Computed values

r2SCAN+rVV10 gives a surface Al atom (bonded to 3 N, and to N of the adsorbate; level with the adsorbate-free surface's top heavy atom; one of 2 alike) beside adsorbed HfCp(NMe2)3 (with a ligand detached from its metal) on bare AlN(10-10) surface (coverage = 0.59/nm2) (remark: partly dissociated, with a bond stretched by over 18%; at best metastable, as a reacted form is lower) a shortest bond length Al-N of 1.83 Å, a longest bond length Al-N of 1.93 Å and a bond length Al-N (to the adsorbate) of 1.91 Å.